Computed values

1. Tb3WO6(BO3) (P63, no. 173), niobium dopant on a tungsten site, in the growth limit that most favours this defect: r²SCAN with HSE06 band edges (remark: further charges may be stable) formation energy (E_F = E_g/2) 0.53 eV
2. rhombohedral BaTiO3 (R3m), Ni on Ti's site, in the growth that favours it most: r²SCAN with HSE06 band edges formation energy (E_F = E_g/2) 0.15 eV
3. Ba3Al4O9 (P-1, no. 2), barium interstitial, in the growth limit that most favours this defect: r²SCAN with HSE06 band edges (remark: further charges may be stable) formation energy (E_F = E_g/2) -0.67 eV
4. Bi25GaO39 (P1, no. 1), lead dopant on a bismuth site, Wyckoff 1a (0.25, 0.07, 0.58), at the chemical potential limit that most favors the defect: r²SCAN with HSE06 band edges (remark: further charges may be stable) formation energy (E_F = E_g/2) 0.19 eV